First-principles data

Task: estimate the r2SCAN result for tetragonal Ca₂Rh₃PdGa₄ (P4̄m2).
Answer: real part of the dielectric function at 633 nm -9.3 and ε_2 at 633 nm 16

Task: estimate the r2SCAN result for triclinic Ge₃(PO₄)F₃ (P1).
Answer: G 9.4 GPa, Young's modulus E 22.7 GPa, Poisson ratio 0.21, crystallographic density D_x 3.41 g/cm³, hydrostatic bulk modulus 10.9 GPa and A^U 3.4

Task: estimate the r2SCAN result for monoclinic PtGe₂ (P2₁/c).
Answer: elastic tensor component C44 33.9 GPa, elastic tensor component C55 33.9 GPa, elastic tensor component C66 55.1 GPa, elastic tensor component C15 11.6 GPa, elastic tensor component C25 -15.9 GPa and elastic tensor component C35 -23.0 GPa

Task: estimate the HSE06 result for orthorhombic Cu₂IrS₄ (Imma).
Answer: theoretical energy gap 0.00 eV

Task: estimate the r2SCAN result for SrRhCu (Imma).
Answer: K_0 90 GPa

Q: What does r2SCAN give for trigonal CeZnSiH (P3m1)?
A: The closest Zn–H contact distance is 1.84 Å, the closest Zn–Si contact distance is 2.42 Å and the closest Ce–H contact distance is 2.43 Å.

Task: estimate the r2SCAN result for trigonal LiBiHgF₆ (P3̄1c).
Answer: electron band mass 0.89 m_0

Task: estimate the r2SCAN+U result for trigonal CsFePdF₆ (P312).
Answer: effective mass of electrons in the (001) plane 15 m_0

Q: What does r2SCAN give for pašavaite (Pd₃Pb₂Te₂)?
A: The CIE 1976 lightness is 75, the a* (CIELAB colour) is 1, the yellowness (b*) is -3 and the chroma C* is 3.

Q: What does r2SCAN shifted to the HSE06 gap give for tetragonal BeCN₂ (I4̄2d)?
A: The refractive index in the long-wavelength limit is 1.92, the high-frequency dielectric constant ε_∞ is 3.70, the refractive index n (λ = 589 nm) is 1.96, the long-wavelength birefringence is 0.597, the birefringence Δn at 589 nm is 0.639 and the Abbe number is 39.

Task: estimate the r2SCAN result for monoclinic TiMo₅ (C2/m).
Answer: G 102 GPa, Young's modulus E 270 GPa, Poisson ratio 0.32, crystallographic density D_x 9.36 g/cm³, hydrostatic bulk modulus 244 GPa and A^U 0.37

Q: What does r2SCAN+rVV10 give for monoclinic C₁₅H₁₈ClNO₄S (P2₁)?
A: The closest H–O contact distance is 1.01 Å, the closest C–H contact distance is 1.08 Å, the closest C–O contact distance is 1.21 Å, the closest C–N contact distance is 1.35 Å, the NN C–C separation is 1.39 Å and the closest C–Cl contact distance is 1.74 Å.